{"compound": "Mg2CrV3S8", "space_group": "R-3m", "method": "DFT-r2SCAN", "depth of the opposite-spin VBM below the overall VBM [eV]": 0.78, "width of the fully spin-polarized energy window above the CBM [eV]": 0.60}
{"compound": "Rb₂Sm₂PaTe₆ (rubidium samarium protactinium telluride)", "space_group": "#12", "method": "r2SCAN+rVV10", "depth of the opposite-spin VBM below the overall VBM [eV]": 0.91, "width of the fully spin-polarized energy window above the CBM [eV]": 0.09}
{"compound": "BaPuCl₆ (barium plutonium chloride)", "space_group": "#148", "method": "r2SCAN+U", "depth of the opposite-spin VBM below the overall VBM [eV]": 0.32, "width of the fully spin-polarized energy window above the CBM [eV]": 1.06}
{"compound": "chromium germanium tritelluride", "space_group": "#148", "method": "r2SCAN+rVV10", "depth of the opposite-spin VBM below the overall VBM [eV]": 0.07, "width of the fully spin-polarized energy window above the CBM [eV]": 0.17}
{"compound": "RbCeSn₂Br₈ (rubidium cerium tin bromide)", "space_group": "#2", "method": "r2SCAN+U", "depth of the opposite-spin VBM below the overall VBM [eV]": 0.41, "width of the fully spin-polarized energy window above the CBM [eV]": 0.78}
{"compound": "Tl2NpO2Cl4", "space_group": "C2/m", "method": "r2SCAN+U", "depth of the opposite-spin VBM below the overall VBM [eV]": 0.07, "width of the fully spin-polarized energy window above the CBM [eV]": 0.57}
{"compound": "CsLaVSe₄ (cesium lanthanum vanadium selenide)", "space_group": "#11", "method": "r2SCAN+rVV10", "depth of the opposite-spin VBM below the overall VBM [eV]": 1.18, "width of the fully spin-polarized energy window above the CBM [eV]": 0.66}
{"compound": "C₁₆H₁₆CuN₄O₈", "space_group": "#2", "method": "r2SCAN+rVV10", "depth of the opposite-spin VBM below the overall VBM [eV]": 0.00, "width of the fully spin-polarized energy window above the CBM [eV]": 0.38}
{"compound": "Rb₄CeDy₃S₈ (rubidium cerium dysprosium sulfide)", "space_group": "#166", "method": "r2SCAN+rVV10", "depth of the opposite-spin VBM below the overall VBM [eV]": 1.99, "width of the fully spin-polarized energy window above the CBM [eV]": 0.04}
{"compound": "CeHS", "space_group": "#194", "method": "DFT-r2SCAN", "depth of the opposite-spin VBM below the overall VBM [eV]": 2.24, "width of the fully spin-polarized energy window above the CBM [eV]": 0.23}
{"compound": "Sr₆Fe₅O₁₅ (strontium iron oxide)", "space_group": "#1", "method": "r2SCAN+U", "depth of the opposite-spin VBM below the overall VBM [eV]": 0.04, "width of the fully spin-polarized energy window above the CBM [eV]": 0.12}
{"compound": "K3Np3HfS8", "space_group": "R-3m", "method": "r2SCAN+rVV10", "depth of the opposite-spin VBM below the overall VBM [eV]": 2.16, "width of the fully spin-polarized energy window above the CBM [eV]": 0.42}
{"compound": "C₈H₁₄Cl₄CuN₄S₂", "space_group": "#2", "method": "r2SCAN+rVV10", "depth of the opposite-spin VBM below the overall VBM [eV]": 0.01, "width of the fully spin-polarized energy window above the CBM [eV]": 2.99}
{"compound": "BaEu2ZnO5", "space_group": "Pnma", "method": "DFT-r2SCAN", "depth of the opposite-spin VBM below the overall VBM [eV]": 0.40, "width of the fully spin-polarized energy window above the CBM [eV]": 3.25}
{"compound": "BaCuPdF₆ (barium copper palladium fluoride)", "space_group": "#5", "method": "r2SCAN+U", "depth of the opposite-spin VBM below the overall VBM [eV]": 0.29, "width of the fully spin-polarized energy window above the CBM [eV]": 0.05}
{"compound": "C₂₆H₂₆Cl₄P₂W", "space_group": "#2", "method": "r2SCAN+rVV10", "depth of the opposite-spin VBM below the overall VBM [eV]": 0.84, "width of the fully spin-polarized energy window above the CBM [eV]": 0.63}
{"compound": "cobalt(II) niobate", "space_group": "#60", "method": "r2SCAN+U", "depth of the opposite-spin VBM below the overall VBM [eV]": 0.27, "width of the fully spin-polarized energy window above the CBM [eV]": 0.23}
{"compound": "Li4FeP6O18", "space_group": "P1", "method": "r2SCAN+U", "depth of the opposite-spin VBM below the overall VBM [eV]": 1.33, "width of the fully spin-polarized energy window above the CBM [eV]": 0.40}
{"compound": "KBiVCl₆ (potassium bismuth vanadium chloride)", "space_group": "#163", "method": "r2SCAN+U+rVV10", "depth of the opposite-spin VBM below the overall VBM [eV]": 1.96, "width of the fully spin-polarized energy window above the CBM [eV]": 0.04}
{"compound": "O₂₄P₆Ta₃Te", "space_group": "#146", "method": "DFT-r2SCAN", "depth of the opposite-spin VBM below the overall VBM [eV]": 3.43, "width of the fully spin-polarized energy window above the CBM [eV]": 0.10}
{"compound": "K3CeU2S6", "space_group": "C2/m", "method": "r2SCAN+rVV10", "depth of the opposite-spin VBM below the overall VBM [eV]": 2.72, "width of the fully spin-polarized energy window above the CBM [eV]": 0.40}
{"compound": "CsPb₂NpCl₈ (cesium lead neptunium chloride)", "space_group": "#2", "method": "r2SCAN+U", "depth of the opposite-spin VBM below the overall VBM [eV]": 1.59, "width of the fully spin-polarized energy window above the CBM [eV]": 0.03}
{"compound": "rubidium tetrachlorocuprate(II)", "space_group": "#64", "method": "r2SCAN+U+rVV10", "depth of the opposite-spin VBM below the overall VBM [eV]": 0.59, "width of the fully spin-polarized energy window above the CBM [eV]": 3.45}
{"compound": "CsMn₂SnBr₈ (cesium manganese tin bromide)", "space_group": "#147", "method": "r2SCAN+U+rVV10", "depth of the opposite-spin VBM below the overall VBM [eV]": 0.47, "width of the fully spin-polarized energy window above the CBM [eV]": 2.92}